DFT (LDA) gives an atomically thin sheet of Sn2S3Se a computed smallest direct gap of 1.032 eV.

DFT (LDA) gives ZnSn3O4 [P4mm, No. 99] a mean electron effective mass of 0.52 electron masses.

PET-OMat-S (machine-learned potential) gives alpha-Zr [P63/mmc] (+2% uniaxial strain along [11-20], other dimensions held) (remark: without LO-TO splitting) a highest zone-center phonon frequency of 135 cm⁻¹.

DFT-PBE predicts that Fe4PtNi3 [P4/mmm] has a density of states within about 0.2 eV of the Fermi level of 0.631 states/eV per atom, a spin polarisation near the Fermi level of -34.23 % and a largest spin moment on one atom of 2.635 μB.